{"compound": "interstitial O near the interface of Al2O3 on Ge(001)", "system": "0.5 Å into the Ge from interface 2, the lower (001) face of Ge against Al2O3, bonded to 3 Ge at charge 0, bonded to 1 Al + 2 Ge at charge -2", "method": "HISS", "remark": "one site in one model; includes a wider rearrangement of the stack; the defect moves or rebonds away from this site; not converged with the cell's size; its depth differs with its charge; the same calculation in HSE06 missed its lab check", "effective U for charge state -1 [eV]": 0.25}
{"compound": "amorphous In-Ga-O with In:Ga = 1:5", "system": "O atom (bonded to 1 In and 2 Ga; 2.33 Å from the defect) at interstitial H (charge +1; as a hydroxyl; nearest metals Ga at 2.3 Å, In at 2.4 Å, Ga at 2.5 Å, In at 2.7 Å and Ga at 2.8 Å)", "method": "DFT-r2SCAN", "remark": "such values missed their lab check; a learned potential made the glass", "electric quadrupole coupling constant C_Q of the O-17 nucleus [MHz]": 5.74, "EFG asymmetry parameter η": 0.36}
{"compound": "AlN(10-10), with one NH2 on each top Al and one H on each top N", "system": "C atom (in C2H8AlN2; bonded to 3 H and C) of the adsorbed product of the step N-AlEt2* + N2H4 → N-AlEt(NHNH2)* + C2H6 (earlier: AlEt3 monomer binds at N-H and loses Et as C2H6), coverage 1.08 per nm²", "method": "r²SCAN ΔSCF on r²SCAN+rVV10 geometries", "remark": "not checked against measurements; the product may have lower forms", "C 1s binding energy shift relative to C bonded to 3 H and C in gas-phase AlEt3 [eV]": -1.42, "ΔE_IS(C 1s) vs. C bonded to 3 H and C in gaseous AlEt3 [eV]": -0.35, "CLS_FS of C 1s with respect to C bonded to 3 H and C in gaseous AlEt3 [eV]": -1.07}
{"compound": "zircon-type HfSiO4", "system": "pair made of B substituting for Si and P substituting for Si (B_Si–P_Si), ground-state structure at each charge state q", "method": "DFT-r2SCAN", "remark": "the pair may not be bound; not checked against measurements", "lowest principal value of the elastic dipole tensor for q = -2, E_F = E_VBM (positive = expansive) [eV]": -2.7, "elastic dipole tensor, middle principal component, q = -2, E_F at VBM, positive if the defect expands the lattice [eV]": -1.8, "maximum eigenvalue of the elastic dipole tensor P_ij for q = -2 and E_F = E_VBM (positive = expansive) [eV]": 1.9}